Calculations on Cu3ZnV4O14 [P1] (gap: own, wavelength: 193, period: 100, width: 30, height: 150) with r2SCAN+U, with independent particles yield an optical constant n of the film at a wavelength of 193 nm of 1.79 and a k_film(193 nm) of 1.31.
With HSE06, on the structure from r2SCAN+rVV10, we obtain for BaCu2O2 [I4_1/amd] a high-frequency dielectric constant (HSE06) of 4.78.
Calculations on a (10-14)-oriented surface of CaPb2RuO6 [R-3] with DFT-r2SCAN yield a work function Φ of 5.5 eV.
With DFT-r2SCAN, we obtain for BiScTe3 [R3m] a bulk modulus B0 of 23 GPa.
Calculations on a (001)-oriented surface of NaMgBO3 [C2/c] with DFT-r2SCAN yield a surface formation energy of 1.2 J/m^2.
Calculations on Hf2GaN [P6_3/mmc] with DFT-HSE06 (remark: without scattering by electrons; metallic, and in good metals electrons carry most of the heat; the lattice part leaves out scattering by electrons, so may be too high) yield a charge-carrier thermal conductivity LσT at 300 K calculated with r²SCAN of 33.00 W/m-K, an aa component of the lattice thermal conductivity tensor at 300 K (phonon Boltzmann equation, DFT-HSE06) of 16.43 W/m-K, a b-axis lattice thermal conductivity at 300 K (HSE06, phonon BTE) of 16.43 W/m-K, a κL along c at 300 K (HSE06, phonon BTE) of 10.44 W/m-K, a mean phonon thermal conductivity κph at 300 K for isotopically pure material (Boltzmann transport, HSE06) of 14.83 W/m-K and a highest principal lattice thermal conductivity at 300 K from the Peierls–Boltzmann equation with the HSE06 hybrid functional of 16.43 W/m-K.
Calculations on Ti6Ga2N [P4/mmm] with DFT-r2SCAN yield a shear modulus G of 52 GPa and an E of 140 GPa.
With r2SCAN, from the optical spectrum, we obtain for LuCo3Be2 [P6/mmm] a Drude plasma energy ħω_p of 4.83 eV.
With anisotropic Eliashberg theory in r2SCAN, we obtain for Sc3PdAl3Si2 [P-62m] a r2SCAN superconducting critical temperature from the anisotropic Eliashberg equations with any spin–orbit coupling (SOC) correction applied of 0.8 K.
Calculations on Ca5YO6 [C2/m] with DFT-r2SCAN yield a shear modulus G of 85 GPa and an E of 207 GPa.
Calculations on CaSb2Te4 [R-3m] with r2SCAN+rVV10 yield a total magnetic moment per atom of 0.0 μB/atom.
Calculations on brannerite-type zinc metavanadate [C2/m] with DFT-r2SCAN yield a shear modulus G of 37 GPa and an E of 93 GPa.